Calculated properties

Task: estimate the HSE06 on r²SCAN geometries result for an O atom (bonded to 1 In, 1 Ga and 1 Zn; 2.56 Å from the defect) at interstitial H (charge -1; as H on metal; nearest metals Ga at 1.6 Å, Ga at 2.0 Å, Ga at 2.9 Å, In at 3.0 Å and Zn at 3.3 Å) in amorphous indium gallium zinc oxide with an atomic ratio of In:Ga:Zn = 1:3:6 (remark: such values missed their lab check; a learned potential made the glass; usually not the lowest form at this charge).
Answer: NQCC C_Q for ¹⁷O 5.41 MHz

Q: What does HSE06 give for the point defect Pd_i in Aurivillius-phase SrBi2Ta2O9 (Cmc21) (Δμi = 0 for all elements, relative to the elemental phases) (remark: a lower state may be missing; a hybrid suits this metal reservoir poorly; not checked against measurements)?
A: The formation energy in the 0 charge state with the Fermi level at the valence band maximum is 2.40 eV.

Task: estimate the r²SCAN result for an extra S atom in amorphous Ti35Si22N43 (mean over cells, without zero-point energy) (remark: not checked against measurements; a site's energy may be too low, if the glass itself settled; a most stable site has a host atom moved to another place, and a lower one may have been missed; the glass itself settled at a site, which makes this unsure; the glass itself settled at a saddle, which makes this unsure; for H in metallic glasses such barriers are mostly above the measured ones; a learned potential made the glass).
Answer: Ea,diff 3.53 eV

Q: What does r²SCAN+rVV10 give for polar orthorhombic ZrO2 (space group Pca2_1) with 6.25% of the cations replaced by Ta and 3.12% of the anions replaced by N (zero stress, single Zr30Ta2O62N2 SQS, lowest-energy unconstrained switching path found, 32 f.u. reversed)?
A: The transition-state volume per cation is 33.88 Å^3 and the computed energy gap (at the transition state) is 4.06 eV.

Q: What does PBEsol give for a suspended (0001)-oriented film, 3.96 nm in thickness, of Co (P63/mmc) (20-layer slab at 300 K, current in the [11-20] direction) (remark: not checked against measurements)?
A: The ballistic conductance per unit width for a Fermi level shift of -0.2 eV is 54.4 G₀/nm, the ballistic conductance per unit width for a Fermi level shift of -0.1 eV is 55.5 G₀/nm, the ballistic conductance per unit width for a Fermi level shift of +0.1 eV is 59.1 G₀/nm and the ballistic conductance per unit width for a Fermi level shift of +0.2 eV is 61.8 G₀/nm.

Q: What does HSE06 give for vanadium (V, which isn't a vacancy) on Si's site next to a vacancy of C in 4H-SiC (P63mc) (4H polytype, charge +1, spin 1, on the hexagonal site of C and the hexagonal site of Si, about C3v symmetry, nucleus: V with 3 C at 2.01 to 2.02 Å, part of the defect and with the most spin) (remark: transition-metal guests' couplings missed their lab check; the orbital term is left out, and may be large)?
A: The principal ⁵¹V hyperfine coupling constant of smallest magnitude is -34.1 MHz, the intermediate-magnitude principal value of the ⁵¹V hyperfine tensor is -46.9 MHz, the A(⁵¹V) principal value (largest in magnitude) is -46.9 MHz and the isotropic hyperfine coupling of vanadium-51 due to core polarisation is -209 MHz.

Q: What does rev-vdW-DF2//r²SCAN+rVV10 give for the reaction Hf* + 4 Cl* + 3 H2O(g) → Hf vacancy + HfCl(OH)3(g) + 3 HCl(g) at a top Hf atom (originally bonded to 4 O and 3 Cl) on chlorinated monoclinic HfO2(-111), with 9.2 Cl per nm² (1.31 nm² cell) (remark: r2SCAN+rVV10 missed its lab check on which materials etch; includes the strain of a crowded layer; may include a rearrangement of the surface)?
A: The overall reaction energy per atom removed is 1.65 eV.

Q: What does r²SCAN+rVV10 give for the initially bare GaN(10-10) surface at HBr coverage of 6.1 nm⁻² (0.99 nm² surface cell)?
A: The broken back-bond count per simulation cell is 0.

Task: estimate the r²SCAN result for the (Te_As + Mg_Ga) complex in GaAs (charge 0, atom: Mg with 3 As at 2.51 Å and 1 Te at 2.75 Å, part of the defect).
Answer: ground-state Bader charge of Mg 1.53 e

Task: estimate the r²SCAN+rVV10 result for the band of the scissor of CH2 bonded to C and Zn (one mode per cell) at the reacting site before the step ZnEt* → Zn* + Et* (earlier: ZnEt2 dissociates at its bond to Et) on uncovered (111) face of iridium (cell area 1.0 nm²) (remark: noisy force constants).
Answer: contribution of the assigned motion to the band 77 %

Task: estimate the r²SCAN+rVV10 result for the antipolar Pbca phase of HfO2 with 12.5% Ti substitution on the cation sublattice (epitaxial constraint: polar phase (001), biaxial strain 0%, orientation of lowest energy for this phase, 1 SQS, Hf28Ti4O64).
Answer: V per cation 32.44 Å^3 and (σxx + σyy)/2 with z along the plane normal, tensile positive 2.5 GPa

Q: What does RPBE ΔSCF on r²SCAN+rVV10 geometries give for a surface Ta atom (bonded to 5 N, and to S of the adsorbate; 0.1 Å below the adsorbate-free surface's top heavy atom) beside reacted SF4 (split into S (on Ta) and 4 × F (on Ta)) on bare cubic TaN(100), distorted (coverage 0.65 per nm²) (remark: its lab check passed, but had no case like this; the thin slab distorts; the surface is metastable, as it has a lower form; the slab is probably too thin, so it may be 0.4 eV off; other products may be lower)?
A: The ΔEB(Ta 4f7/2) relative to the substrate line is 0.34 eV.

Task: estimate the harmonic transition-state theory on rev-vdW-DF2 result for the reaction CH3CH2I* → C2H5* + I* on Mo(110) precovered with 4.5 N(CH3)2 per nm² (1.12 nm² cell) (remark: this method missed its lab check on clean surfaces' barriers; the program warned about an electronic state; the layer rearranges into a higher form than its reference, and a lower one may exist; the barrier may be too low, as DFT didn't follow the whole path).
Answer: log10 kf(200 °C) in s⁻¹ 12.9, log10 kf(300 °C) in s⁻¹ 12.9 and log10 kf(400 °C) in s⁻¹ 13.0

Q: What does r²SCAN with semicore states give for a Zn atom (bonded to 4 O at 1.90 to 2.06 Å) (the lower in coupling of 2 such) in amorphous indium gallium zinc oxide with an atomic ratio of In:Ga:Zn = 2:1:3 (pristine structure from quench run 5) (remark: such values missed their lab check; a learned potential made the glass)?
A: The ⁶⁷Zn quadrupolar coupling constant C_Q is 17.9 MHz.

Task: estimate the ωB97X-D3(BJ) result for the post-reactive complex in the gas-phase reaction of Rh(CH3O)F5 with CH3OH to give Rh(CH3O)2F4 and HF (spin multiplicity 2) (remark: spin-contaminated; a ground state's spin is unsure).
Answer: S − S(separated reactants) at 298 K and 1 bar -155.4 J/(mol K)

Q: What does optB88-vdW//rev-vdW-DF2 give for an adlayer of NH on Al/Cu-terminated η2-CuAl(001) (axes b < c < a) (1.23 nm² cell) (remark: not checked against measurements; the surface itself rearranges; at best metastable in rev-vdW-DF2)?
A: The mean energy of formation per adsorbate from NH3(g) and H2(g) at 8.9 per nm² is -0.84 eV.

Q: What does r²SCAN give for the Cu_Ru-O_i pair in Ru (P63/mmc) (96-site cell, 1.80 Å separation, no common host neighbours, O with 3 Ru neighbours) (remark: not checked against measurements; the interaction reaches far, so further shells and periodic images may matter)?
A: The binding energy Eb (positive values indicate an attractive interaction) is 0.525 eV.

Q: What does transition-state theory on HSE06-D3(BJ)//r²SCAN+rVV10 with a CCSD(T) cluster correction give for the reaction N-Ti(NMe2)3* + N2H4 → N-Ti(NMe2)2(NHNH2)* + HNMe2 (co-reactant's ligand exchange; following N-H* + Ti(NMe2)4 → N-Ti(NMe2)3* + HNMe2; the grafted Ti is bonded to one NH of the surface) on NH2/NH-terminated β-Si3N4(0001) (6.0 and 6.0 nm⁻², respectively) (1.50 nm² supercell) (remark: r2SCAN+rVV10 missed its lab check on barriers)?
A: The log10 of the barrier-crossing rate in s⁻¹ per vacant site from the gas phase at 100 °C and 1 Torr is -3.4, the log10 of the barrier-crossing rate in s⁻¹ per vacant site from the gas phase at 200 °C and 1 Torr is -2.3, the log10 of the barrier-crossing rate in s⁻¹ per vacant site from the gas phase at 300 °C and 1 Torr is -1.5, the log10 of the barrier-crossing rate in s⁻¹ per vacant site from the gas phase at 400 °C and 1 Torr is -1.0, the lg(k/s⁻¹) for passage over the barrier from the adsorbed state at 100 °C is -0.3 and the lg(k/s⁻¹) for passage over the barrier from the adsorbed state at 200 °C is 2.5.

Task: estimate the harmonic transition-state theory on RPBE//rev-vdW-DF2 result for the reaction Me-amd* → CH3NC(CH2)NCH3* + H* on Al/Cu-terminated θ-CuAl2(101) (Me-amd: N,N'-dimethylacetamidinate).
Answer: log10 kf(200 °C) in s⁻¹ -3.8, log10 kf(300 °C) in s⁻¹ -1.0, log10 kf(400 °C) in s⁻¹ 1.0 and log10(k_rev/s⁻¹) at 300 °C, per site at unit coverages 5.7

Q: What does HSE06 on r²SCAN geometries give for Sn-doped anatase TiO2 (I41/amd) with 6.25% of the Ti sites substituted (1.8×10²¹ cm⁻³) (without spin-orbit coupling, periodic arrangement of neutral dopant atoms, undoped bulk r2SCAN cell dimensions) (remark: not checked against measurements)?
A: The number of mobile carriers per dopant in the bands of the host is 0.00, the computed Eg (undoped host) is 3.605 eV and the computed energy gap between the highest occupied and lowest unoccupied bands of the doped cell on the k-point mesh is 3.690 eV.

Task: estimate the rev-vdW-DF2 result for the reaction Co(acac)3* → Co(acac)2* + acac* on Si-terminated CoSi2(111) precovered with 16.1 Si per nm² (1.49 nm² cell, acac: acetylacetonate) (remark: this method missed its lab check on clean surfaces' barriers; the barrier may be far too high, as the path may not begin at the reactant's lowest pose; DFT didn't follow the whole path; it binds differently on the clean surface; the clean surface's value is doubtful).
Answer: transition-state destabilisation relative to the clean surface, both energies referenced to the gas (positive = less stable) 0.27 eV

Q: What does r²SCAN+rVV10 give for the band of the Ru-O stretch of OH bonded to Ru (mixed with the Ru-O stretch of O bonded to Ru and Si; one mode per cell) at the reacting site after the step O-Ru(C5H5)* + H2O + H2O → O-Ru(OH)* + CpH + H2O (earlier: RuCp2 binds at O-H and loses Cp as CpH) on α-cristobalite SiO2(101) with 4.9 single silanols per nm² (1.6 nm² cell) (remark: the product may have lower forms; less sure, as it couples to atoms that were held)?
A: The contribution of the assigned motion to the band is 55 %.

Task: estimate the ωB97M-V/SMD//B3LYP-D4 result for the intermediate in the aqueous cleavage of the Si-O bond of Si(CH3)2-O in the ring Si(CH3)2O(SiH2O) (a cluster model of a low-k organosilicate) by water (helped by H3PO4) (3 further explicit waters, etchant at 1 mol/L, associative path; at this point: adduct).
Answer: Wiberg bond order (WBO) of the silicon–oxygen bond to the leaving group 0.62, central Si atomic charge (IAO) 1.65 e and IAO charge q(O) of the leaving atom -0.97 e

Q: What does HSE06 ΔSCF on r²SCAN geometries give for the (Si_Al + La_Al) complex in corundum (Al2O3) (charge +1, atom: O with 1 Si at 1.81 Å and 3 Al at 1.89 to 2.07 Å, 1.8 Å from the defect) (remark: such values missed their lab check)?
A: The O 1s core-electron binding energy shift (ΔCEBE) relative to the pristine lattice is 0.59 eV.

Q: What does ωB97M-V//ωB97X-D3(BJ) give for gaseous SbH2(OtBu) (name: (tert-butoxo)dihydridoantimony)?
A: The Sb 5p weight in the excess-electron MO of the relaxed anion is 69 %, the O 2p weight in the excess-electron MO of the relaxed anion is 14 %, the H 1s weight in the excess-electron MO of the relaxed anion is 7 % and the excess-electron orbital RMS radius (optimised anion) is 2.1 angstrom.

Task: estimate the rev-vdW-DF2 result for S in place of one Ti atom 4.6 Å below the Si/Ti-terminated C54-TiSi2(131) surface (axes a < b < c, S relaxes off the site).
Answer: S height above the topmost atoms of the clean surface -4.31 angstrom, shift of S from its lattice site 0.95 angstrom, d_min(S–Si) 2.18 angstrom, net charge on sulfur (Bader partitioning) -1.30 e and Δr_max (host atoms) 0.39 angstrom

Task: estimate the LAK on r²SCAN geometries result for an O atom (bonded to 4 In at 2.12 to 2.17 Å) in In2O3 (amorphous) (pristine structure from quench run 6) (remark: such values missed their lab check; a learned potential made the glass; the sign means little, as η is near 1).
Answer: NQCC C_Q for ¹⁷O -1.69 MHz

Task: estimate the optB88-vdW//rev-vdW-DF2 result for *CH3 → *CH2 + *H on Mo5Si3(110) (Si-terminated) (remark: the same calculation in rev-vdW-DF2 missed its lab check; the barrier may be too low, as DFT didn't follow the whole path).
Answer: transition-state energy relative to the adsorbed reactant 0.92 eV

Task: estimate the RPBE on rescaled rev-vdW-DF2 geometries result for the Cl adatom on the Sc-terminated ScSi(010) surface (with c < a < b, 1.7 chlorine atoms per square nanometre, most stable binding site) (remark: the same calculation in rev-vdW-DF2 missed its lab check on pure metals).
Answer: binding energy of Cl with respect to gaseous HCl less half a H2 molecule, negative if exothermic -2.14 eV

Task: estimate the optB88-vdW//rev-vdW-DF2 result for CH2CHCHC(ads) → CHCHCHC(ads) + H(ads) on tetragonal MoSi2(110) (Mo/Si termination) (remark: the same calculation in rev-vdW-DF2 missed its lab check).
Answer: transition-state energy relative to the adsorbed reactant 0.77 eV

Q: What does rev-vdW-DF2 give for an ordered monolayer of the phosphonic acid C8H19O3P (R-PO(OH)2 → RPO3* + H2, R = octyl) on clean Rh(111) single-crystal surface (packing density 3.22 molecules/nm², 1 per supercell)?
A: The n(gauche) for the tail bonds is 0 per cell, the ⟨N_bonds⟩ (molecule–surface) is 3 per molecule and the average O–Rh bond length (molecule–surface) is 2.04 angstrom.

Q: What does rev-vdW-DF2//r²SCAN+rVV10 give for the etch step (*Ge)(*Si)(*SiH)Ge(OH) + H2O(g) → (*Ge)(*Si)Ge(OH)2 + *SiH2 (H2O breaking the Ge-Si dimer bond) on Si0.5Ge0.5(100)-2×1 with one H saturating the dangling bond of each dimer atom (initial Ge coordination: O 1.81, Si 2.40, Si 2.48, Ge 2.45 Å, 2.48 Å bond broken, cell area 1.22 nm²) (remark: r2SCAN+rVV10 missed its lab check on barriers; one random arrangement of the alloy)?
A: The Ea (from the adsorbed state) is 1.31 eV, the barrier height relative to the separated reactants is 0.85 eV and the back-reaction barrier is 1.16 eV.